DFT results

[ωB97M-V//ωB97X-D3(BJ)] gaseous AlCl2(OiPr), name: dichloro(isopropoxo)aluminium: O 2p contribution to the orbital from which the electron is removed in vertical ionisation = 49 %, C 2p contribution to the orbital from which the electron is removed in vertical ionisation = 21 %, H 1s contribution to the orbital from which the electron is removed in vertical ionisation = 16 %, Cl 3p contribution to the orbital from which the electron is removed in vertical ionisation = 10 %, RMS radius of the orbital vacated by vertical ionization = 1.8 angstrom
[RPBE on rescaled r2SCAN geometries] RhAl [Pm-3m], free-standing 1.55 nm diameter [111] nanowire, 74 atoms per repeat, as Al37Rh37 (remark: not checked against measurements): formation energy per atom relative to the parent bulk crystal at 0 K = 0.405 eV per atom, excess energy normalized by the nominal surface area at 0 K = 1.85 J m-2
[r2SCAN] Si3Ge (P-4m2) doped with 7.5×10²⁰ cm⁻³ phosphorus (2.08% of the Si sites), ordered alloy, periodic array of neutral dopants, site beside 4 Si, at the undoped r2SCAN lattice, site symmetry -42m (remark: the same calculation in HSE06 missed its lab check; another form is close in energy, and other methods may prefer it): relative shift in the optical (conductivity) effective mass caused by the spin–orbit interaction (undoped host, rigid-band model, matched electron concentration) = 0.0 %
[r2SCAN ΔSCF] corundum (Al2O3), Sc-for-Al substitution (ScAl), charge 0, atom: Al with 6 O at 1.86 to 1.97 Å, 3.7 Å from the defect (remark: such values missed their lab check, which had only other elements): Al 2p core-electron binding energy shift (ΔCEBE) relative to the pristine lattice = 0.04 eV, initial-state Al 2p binding-energy shift with respect to the pristine crystal = 0.05 eV, final-state contribution to the Al 2p core-level shift relative to the perfect crystal = -0.01 eV
[r2SCAN+rVV10] N2/Si(111):H, with each top-layer Si bonded to a single H, molecular adsorption, coverage 0.87 nm⁻²: distortion energy of the surface on adsorption = 0.00 eV, adsorbate distortion energy = 0.00 eV, interaction energy of the deformed adsorbate and surface = -0.06 eV, adsorption energy contribution from nonlocal vdW correlation = -0.05 eV, change in zero-point vibrational energy on adsorption = 0.01 eV, largest harmonic wavenumber of the adsorbed species = 2426 cm⁻¹
[r2SCAN on r2SCAN+rVV10 geometries] bare Mo(110) slab, C atom (in C2H5Zn; bonded to 3 H and C) of the adsorbed product of the step ZnEt2 → ZnEt* + Et*, adsorbed at a surface density of 0.89 × 10¹⁴ per cm² (remark: the product may have lower forms): Bader charge on C in the ground state = 0.03 e
[PBEsol] CuAl [C2/m], randomly placed Cu atoms on Al sites, 3.0 per 100 lattice sites, or 6% of the Al sites: typical d_NN(Al–Al) = 2.86 angstrom, typical separation of Al from its nearest Cu neighbour = 2.44 angstrom, typical d_NN(Cu–Cu) = 2.53 angstrom
[transition-state theory on optB88-vdW//r2SCAN+rVV10] hydroxylated m-ZrO2(-111) with 4.5 bridging OH/nm², reaction [C4H8O]H* + Hf(NMe2)4 → [C4H8O]Hf(NMe2)3* + HNMe2 (Hf(NMe2)4 = tetrakis(dimethylamido)hafnium) at a full inhibitor layer of butanal (bound by butanal + H* → C4H9O*; 3.0 per nm²), less one molecule per cell,, in-plane cell area 1.33 nm², pressure of the gas 10 Pa (remark: not checked against measurements; an unconfirmed saddle; with estimated vibrations): log10 of the forward rate constant from the adsorbed state (s⁻¹) at 250 °C = 3.6
[transition-state theory on r2SCAN+rVV10] otherwise hydrogen-covered (000-1) face of 4H-SiC with bilayer steps, reaction SiHCl3(g) → SiHCl2* + Cl* (dissociative adsorption) at two neighbouring atoms of a step's edge (bare Si and bare Si), 2.62 nm² slab cell (remark: this method missed its lab check on barriers; a lower path may exist; a spin crossing wasn't calculated; its electronic state is in doubt): log10 k (s⁻¹) for barrier crossing from the adsorbed state, 1100 °C = 11.4
[r2SCAN-D4/SMD//B3LYP-D4] H2SO4-facilitated splitting of the Si–N linkage of Si(NH2)2F-NHSiH3 (a molecular model of silicon nitride) by water in aqueous media, reactants plus 3 explicit H2O, preformed etchant complex conc. 1 M, associative mechanism (remark: this method missed its lab check): Gibbs free energy of the reactant complex relative to the separated reactants at 25 °C = -4.9 kJ mol⁻¹, G(first intermediate, adduct) − G(separated reactants) at 25 °C = -42.5 kJ mol⁻¹, Gibbs free energy of TS2 (2 H transfers) relative to the separated reactants at 25 °C = -33.3 kJ mol⁻¹, free energy of intermediate 2 (an adduct) with respect to the isolated reactants at 25 °C = -61.4 kJ mol⁻¹, G_rel of the 3rd TS (Si-O bond-forming step, T = 25 °C, zero at separated reactants) = -51.6 kJ mol⁻¹, free energy of adduct intermediate IM3 with respect to the isolated reactants at 25 °C = -70.6 kJ mol⁻¹
[r2SCAN-D4//ωB97X-D3(BJ)] gas-phase dissociative electron attachment e⁻ + GeF4(NHMe2) → GeF3(NHMe2) + F⁻ (remark: not checked against measurements): thermochemical threshold at 0 K = 1.93 eV
[r2SCAN+rVV10 with PBEsol's Born charges and ε∞] rutile TiO2 with 4 In for Ti and 2 O vacancies in 8 formula units, lowest arrangement found, stress-free, space group Imma, the ideal rutile cell's axes a ≤ b, single domain at 0 K and fixed strain (remark: this method missed its lab check; the rutile cell is probably only metastable; undoped rutile TiO2 comes out much too soft): minimum eigenvalue of the total (electronic + ionic) dielectric tensor = 10.7, intermediate principal static dielectric constant = 19.2, largest principal zero-frequency dielectric constant = 25.8